Simulation summary

GePN3 [P21] / r²SCAN (remark: signs depend on the cell's orientation) / piezoelectric stress coefficient e34: 0.43 C m⁻² / piezoelectric stress coefficient e36: 0.13 C m⁻²
Ba2TaO3N [Cmcm], conduction electrons / r²SCAN + SOC / Seebeck coefficient (1e+18 cm⁻³ doping, 900 K): -575 μV/K / Seebeck coefficient (1e+19 cm⁻³ doping, 900 K): -377 μV/K / Seebeck coefficient (1e+20 cm⁻³ doping, 900 K): -181 μV/K
CuInSiSe4 [I-4] / r²SCAN+rVV10 and r²SCAN / average longitudinal optical (LO) phonon energy: 25 meV
magnesium cadmium telluride (MgCdTe2) [P3m1] / r²SCAN + SOC (remark: The undoped crystal's own electrons and holes change the coefficient by 10 μV/K or more up to 10¹⁸ per cm³ at 900 K, and the second set's often at heavier doping and lower temperature too. Those values hang on the gap, and on giving electrons and holes the same relaxation time. r2SCAN usually makes a gap too narrow. HSE06 gives these bands a gap of 1.52 eV) / undoped conductivity σ along lattice vector a divided by scattering time τ at 600 K: 4.3e-05 ×10¹⁸ per Ω m s / undoped conductivity σ along lattice vector a divided by scattering time τ at 900 K: 0.0052 ×10¹⁸ per Ω m s / c-axis electrical conductivity per relaxation time σ/τ of the undoped material at 600 K: 3.3e-05 ×10¹⁸ per Ω m s / c-axis electrical conductivity per relaxation time σ/τ of the undoped material at 900 K: 0.0038 ×10¹⁸ per Ω m s
NH6AsO4 [I-42d] / r²SCAN / ⟨ε_∞⟩: 2.47
erbium nickel phosphide (ErNiP) [P63/mmc] / r²SCAN / energy below which phonons contribute half of the electrical resistivity at 77 K: 13 meV
Ag3AsSe4 [I-42m] / r²SCAN+rVV10 (remark: has imaginary modes; may be too low, without LO-TO splitting) / maximum phonon wavenumber: 264 cm⁻¹
RbScS2 [R-3m] / r²SCAN (remark: without LO-TO splitting) / highest optical phonon frequency at Γ: 331 cm⁻¹
In3SbS2 [Pmn21] / r²SCAN+rVV10 / In-projected mean phonon frequency: 89 cm⁻¹ / Sb-projected mean phonon frequency: 109 cm⁻¹ / S-projected mean phonon frequency: 162 cm⁻¹
lanthanum yttrium scandium sulfide (La2YScS6) [P21/c], absolute temperature 300 K / r²SCAN / third- to second-order force ratio F_3/F_2 in percent at classical thermal displacements: 18 / percent 4-phonon contribution to τ⁻¹ of heat-carrying phonons: 15 / coherence contribution to lattice thermal conductivity in percent: 15
Li2MoO3(TeO3) [P21/c] / r²SCAN / u_rms(Li) along a at 298 K: 0.119 Å / √⟨u_b²⟩ of Li at 298 K: 0.131 Å / root mean square atomic displacement (Li, ∥ c, 298 K): 0.124 Å / u_rms(Mo) along a at 298 K: 0.075 Å / √⟨u_b²⟩ of Mo at 298 K: 0.082 Å / root mean square atomic displacement (Mo, ∥ c, 298 K): 0.083 Å
KTlBr4 [Pnna] / r²SCAN+rVV10 / u_rms(K) along a at 298 K: 0.178 Å / √⟨u_b²⟩ of K at 298 K: 0.200 Å / root mean square atomic displacement (K, ∥ c, 298 K): 0.209 Å / u_rms(Tl) along a at 298 K: 0.170 Å / √⟨u_b²⟩ of Tl at 298 K: 0.197 Å / root mean square atomic displacement (Tl, ∥ c, 298 K): 0.190 Å